DFT results

HSE06 run on monoclinic Na2YScSe4 (sodium yttrium scandium selenide) (space group #10) finished: cell parameter a = 6.974 Å, unit-cell parameter b = 4.024 Å, unit-cell parameter c = 7.316 Å, crystallographic density Dx = 4.228 g/cc, mean nearest-neighbour distance = 2.825 Å, average distance from Sc to its 6 nearest neighbors = 2.750 Å
PBEsol run on URhAl (space group P-62m), Ir substituting for Rh (next to 6 Al and 3 U), 1 in 9 finished: cell parameter a = 6.714 Å, unit-cell parameter c = 4.135 Å, average nearest-neighbor distance at the 9-coordinate dopant site = 2.692 Å, relative change in mean atomic volume = 0.130 %
r2SCAN run on zinc-blende indium mononitride, point defect Se_In, sublattice concentration 1/16 finished: cell parameter a = 5.010 Å, average nearest-neighbor distance at the 4-coordinate dopant site = 2.129 Å, relative change in mean atomic volume = 0.601 %
r2SCAN run on HfZrS2Te2, Sc substituting for Hf in a sheet, 1 in 6 finished: cell parameter a = 3.791 Å, unit-cell parameter b = 6.641 Å, height difference Δz between the highest and lowest atoms = 3.785 Å, average nearest-neighbor distance at the 2-coordinate dopant site = 2.581 Å, areal strain based on area per atom = -0.257 %
r2SCAN run on tetragonal ordered ZrIn0.5Ga0.5 (space group #123) finished: cell parameter a = 3.078 Å, unit-cell parameter c = 8.565 Å, crystallographic density Dx = 7.509 g/cc, mean nearest-neighbour distance = 2.957 Å, average distance from Ga to its 12 nearest neighbors = 2.971 Å
r2SCAN run on tetragonal SrCuGe (strontium copper germanide) (space group #129), point defect Au_Cu, sublattice concentration 1/8 finished: cell parameter a = 4.398 Å, unit-cell parameter c = 7.069 Å, average nearest-neighbor distance at the 4-coordinate dopant site = 2.645 Å, relative change in mean atomic volume = 1.530 %
r2SCAN run on Au3Cu5 (space group Cmmm) finished: cell parameter a = 7.474 Å, unit-cell parameter b = 7.722 Å, unit-cell parameter c = 3.833 Å
PBEsol run on cubic PrRu4P12 (praseodymium ruthenium phosphide) (space group #204) finished: cell parameter a = 8.009 Å; vs expt.: a = 8.052 Å (filled skutterudite)
r2SCAN run on rhombohedral ordered Cd0.4Zn0.6Se (space group #160), point defect Cu_Cd (site 2 of 2), sublattice concentration 1/6 finished: cell parameter a = 4.086 Å, unit-cell parameter c = 50.77 Å, average nearest-neighbor distance at the 4-coordinate dopant site = 2.395 Å, relative change in mean atomic volume = -2.411 %
r2SCAN run on trigonal MgCdZn4Te6 (magnesium cadmium zinc telluride) (space group #156), point defect Ag_Zn (site 4 of 4), sublattice concentration 1/12 finished: cell parameter a = 4.416 Å, unit-cell parameter c = 21.74 Å, average nearest-neighbor distance at the 4-coordinate dopant site = 2.767 Å, relative change in mean atomic volume = 0.366 %
PBEsol run on CrIr7 (space group Fm-3m), Au substituting for Ir (next to 12 Ir), 1 in 28 finished: cell parameter a = 7.629 Å, average nearest-neighbor distance at the 12-coordinate dopant site = 2.740 Å, relative change in mean atomic volume = 0.633 %
r2SCAN run on rhombohedral Al7P3As4 (space group #160), point defect Cd_Al (site 2 of 7), sublattice concentration 1/21 finished: cell parameter a = 3.969 Å, unit-cell parameter c = 67.93 Å, average nearest-neighbor distance at the 4-coordinate dopant site = 2.565 Å, relative change in mean atomic volume = 0.972 %
r2SCAN run on orthorhombic GeSi11 (space group #21), point defect Bi_Ge, sublattice concentration 1/4 finished: cell parameter a = 5.483 Å, unit-cell parameter b = 16.47 Å, unit-cell parameter c = 5.474 Å, average nearest-neighbor distance at the 4-coordinate dopant site = 2.644 Å, relative change in mean atomic volume = 1.184 %
r2SCAN run on YHfNi (space group P4/nmm) finished: cell parameter a = 4.494 Å, unit-cell parameter c = 6.386 Å
r2SCAN run on Ti5Ru7 (space group P-3m1) finished: cell parameter a = 5.155 Å, unit-cell parameter c = 7.961 Å, crystallographic density Dx = 8.582 g/cc, mean nearest-neighbour distance = 2.602 Å, average distance from Ti to its 6 nearest neighbors = 2.820 Å
r2SCAN run on magnesium monoxide, point defect Ag_Mg, sublattice concentration 1/16 finished: cell parameter a = 4.234 Å, average nearest-neighbor distance at the 6-coordinate dopant site = 2.233 Å, relative change in mean atomic volume = 2.801 %
PBEsol run on cubic PuIr2 intermetallic (space group #227), point defect W_Pu, sublattice concentration 1/8 finished: cell parameter a = 7.437 Å, average nearest-neighbor distance at the 16-coordinate dopant site = 3.064 Å, relative change in mean atomic volume = -1.657 %
r2SCAN run on C16 Al2Cu, point defect Li_Al, 25% Li-doped finished: cell parameter a = 5.990 Å, unit-cell parameter c = 4.837 Å, average nearest-neighbor distance at the 15-coordinate dopant site = 2.921 Å, relative change in mean atomic volume = 0.190 %
r2SCAN run on orthorhombic CuBiSe2 (copper bismuth selenide) (space group #62) finished: cell parameter a = 6.536 Å, unit-cell parameter b = 4.106 Å, unit-cell parameter c = 14.97 Å
HSE06 run on tetragonal MgHgZn2Te4 (magnesium mercury zinc telluride) (space group #82) finished: cell parameter a = 6.345 Å, unit-cell parameter c = 12.57 Å, crystallographic density Dx = 5.681 g/cc, mean nearest-neighbour distance = 2.704 Å, average distance from Te to its 4 nearest neighbors = 2.741 Å
r2SCAN run on tetragonal CsK2Br3 (cesium potassium bromide) (space group #139) finished: cell parameter a = 4.900 Å, unit-cell parameter c = 20.54 Å, crystallographic density Dx = 3.035 g/cc, mean nearest-neighbour distance = 3.324 Å, average distance from Br to its 6 nearest neighbors = 3.452 Å
r2SCAN run on trigonal Pd2Ge (palladium germanide) (space group #157), point defect Cu_Pd (11-fold site), sublattice concentration 1/18 finished: cell parameter a = 6.707 Å, unit-cell parameter c = 3.449 Å, average nearest-neighbor distance at the 11-coordinate dopant site = 2.760 Å, relative change in mean atomic volume = -0.434 %
r2SCAN run on half-Heusler TiPtGe (space group F-43m), Y substituting for Ti, 1 in 8 finished: cell parameter a = 6.008 Å, average nearest-neighbor distance at the 4-coordinate dopant site = 2.721 Å, relative change in mean atomic volume = 2.980 %
r2SCAN run on monoclinic Hg4Zn3Se2Te5 (space group #8) finished: cell parameter a = 7.652 Å, unit-cell parameter b = 4.417 Å, unit-cell parameter c = 25.59 Å
PBEsol run on monoclinic CsKZnSn intermetallic (space group #11), point defect Rb_Cs, sublattice concentration 1/8 finished: cell parameter a = 6.500 Å, unit-cell parameter b = 6.397 Å, unit-cell parameter c = 7.634 Å, average nearest-neighbor distance at the 14-coordinate dopant site = 3.991 Å, relative change in mean atomic volume = -0.409 %
r2SCAN run on trigonal BaCo2F6 (barium cobalt fluoride) (space group #162), point defect Mn_Co, sublattice concentration 1/6 finished: cell parameter a = 5.425 Å, unit-cell parameter c = 5.562 Å, average nearest-neighbor distance at the 6-coordinate dopant site = 2.116 Å, relative change in mean atomic volume = 0.789 %
r2SCAN run on stannite Cu2ZnSiTe4 (space group I-42m), Se substituting for Cu, 1 in 10 finished: cell parameter a = 5.947 Å, unit-cell parameter c = 12.21 Å, relative change in mean atomic volume = 1.587 %
r2SCAN run on La2Cu4AlSn3 (space group P-4m2) finished: cell parameter a = 4.387 Å, unit-cell parameter c = 10.73 Å
r2SCAN run on tetragonal La2ZnGa3Al4 intermetallic (space group #115) finished: cell parameter a = 4.361 Å, unit-cell parameter c = 10.67 Å
r2SCAN run on CdSn4Se5 (space group I4/mmm) finished: cell parameter a = 4.238 Å, unit-cell parameter c = 29.79 Å, crystallographic density Dx = 6.096 g/cc, mean nearest-neighbour distance = 2.823 Å, shortest nearest-neighbor distance = 2.758 Å
r2SCAN run on monoclinic Ag2HgSiSSe3 (space group #8), point defect Br_S, sublattice concentration 1/4 finished: cell parameter a = 8.533 Å, unit-cell parameter b = 8.386 Å, unit-cell parameter c = 7.164 Å, mean shortest interatomic distance from the doping site = 2.305 Å, relative change in mean atomic volume = 3.724 %
r2SCAN run on NiAl2O4 (space group Fd-3m), Sn substituting for Al, 1 in 16 finished: cell parameter a = 8.137 Å, average nearest-neighbor distance at the 6-coordinate dopant site = 2.060 Å